First-principles data

MnRhTe [F-43m] by HSE => bulk modulus B 114 GPa
BiLi2Rb2Cs2Sb [Pm] by r²SCAN (remark: doubtful) => orientationally averaged electronic relative permittivity εr,∞ 5.868, static refractive index n(0) averaged over directions 2.422